First-principles data

We ran DFT-PBE on tetragonal TiBaO3 (+2.4% biaxial strain in the (110) plane, other dimensions held) (remark: doubtful) and found that its hole eff. mass (directional harmonic avg.) is 1.348 mₑ. When GaAgSeTe (space group Cc, No. 9) (+2.4% biaxial strain in the (001) plane, other dimensions held) is calculated with GLLB-SC, the hole eff. mass (directional harmonic avg.) is 0.144 mₑ. We ran DFT-PBEsol on CuAu-ordered GaAs0.5P0.5 (-4.5% biaxial strain in the (001) plane, other dimensions held) and found that its hole eff. mass (directional harmonic avg.) is 0.178 mₑ, its strain energy per atom is 54.21 meV/atom and its direction-averaged in-plane stress σ_ip (positive for tension) is -9.798 GPa. We ran rev-vdW-DF2 on clinopyroxene MgGeO3 (space group C2/c, No. 15) (at 3 GPa) and found that its hole eff. mass (directional harmonic avg.) is 2.071 mₑ. We ran DFT-PBEsol on H2TiWO6 (space group R3, No. 146) and found that its hole eff. mass (directional harmonic avg.) is 0.973 mₑ. When HfGeO4 (space group Cmmm, No. 65) is calculated with DFT-PBEsol, the hole eff. mass (directional harmonic avg.) is 1.649 mₑ, the isotropic shear modulus μ (Hill approximation) is 115.8 GPa, the Young's modulus (Voigt–Reuss–Hill average) is 297.1 GPa, the Voigt-Reuss-Hill Poisson ratio ν_VRH is 0.283 and the longitudinal sound velocity v_l (polycrystalline) is 6.921 km s⁻¹. When ordered Zn0.5Cd0.5WO4 (space group P2, No. 3) (-0.8% uniaxial strain along [100]) is calculated with DFT-r2SCAN (remark: doubtful), the hole eff. mass (directional harmonic avg.) is 1.115 mₑ. We ran TPSS on a nanosheet of CdBr2 (remark: doubtful) and found that its hole eff. mass (directional harmonic avg.) is 1.624 mₑ. We ran DFT (LDA) on InRbTe2 (space group I4/mcm, No. 140) and found that its hole eff. mass (directional harmonic avg.) is 0.675 mₑ. When ordered Ba0.5Sr0.5Mg2Sb2 (space group P-3m1, No. 164) (on the lattice of BaSrMg4Bi4) is calculated with DFT-PBE, the hole eff. mass (directional harmonic avg.) is 0.214 mₑ. We ran DFT (LDA) on ordered InGa0.5Al0.5S3 (space group P-6m2, No. 187) and found that its hole eff. mass (directional harmonic avg.) is 0.764 mₑ. When CeOS (space group F-43m, No. 216) is calculated with DFT-PBEsol, the hole eff. mass (directional harmonic avg.) is 1.235 mₑ.